{"compound": "epsilon-InSe", "space_group": "P-6m2", "system": "+2.25% shear strain between [1-100] and [0001]", "method": "rVV10", "lowest ω_opt(Γ) (< 0 if imaginary) [cm-1]": 18.05}
{"compound": "BaSr2La", "space_group": "P4/mmm", "method": "HSE06", "calculated bandgap energy [eV]": 0.00}
{"compound": "tetragonal Cs2KOBr", "space_group": "P4/mmm", "method": "r2SCAN", "ΔEf [eV atom⁻¹]": -1.50}
{"compound": "Co2IrSi3", "space_group": "P4/mmm", "system": "on the lattice of Ru2IrSi3", "method": "LDA", "net magnetic moment μ [μB per atom]": 0.00}